Computed values

crystal	space group	system	theory	remark	result
TiVO3	R3c	neutral Ti-site vacancy, 40-atom cell	CAM-B3LYP	-	computed largest gap near EF 3.617 eV; computed E_gap (HOMO-LUMO) 3.617 eV; M_tot per cell 2 μB; maximum local spin moment 2.388 μB
Ga8PAs7	Cmm2	-	GW (G0W0@r²SCAN)	doubtful: the step to a band edge, which was taken from another method's bands, may not hold here	computed largest gap near EF 1.448 eV; computed E_gap (HOMO-LUMO) 1.448 eV
YAg2In	Fm-3m	(110) surface, 9.7 Å film	r2SCAN meta-GGA	-	E_surf 1.13 J/m2
Ti2MnFe(110) surface	P4/mmm	8.3 Å film	DFT (PBEsol)	-	average distance from each atom to its closest neighbor 2.480 Å; z_max − z_min of the slab's atomic positions 6.258 Å; shortest nearest-neighbor distance 2.419 Å
WMo2Al	P4_2/mmc	substitutional Re on the W site, 1 in 8	optB88-vdW	-	DOS within ~0.4 eV of EF 0.451 states/eV per atom
BaScAs(101) surface	P4/nmm	7.9 Å film	r2SCAN meta-GGA	-	E_surf 0.85 J/m2
PtTa2S6	C2/m	sheet, 1 layer	r²SCAN+D3(BJ)	-	cleaving energy 0.44 J/m2
Mg2YAg	F-43m	neutral Ag vacancy, 32-atom cell, from the pure elements	r²SCAN+SOC	doubtful: it includes the strain energy of another functional's geometry	formation energy E_f 1.78 eV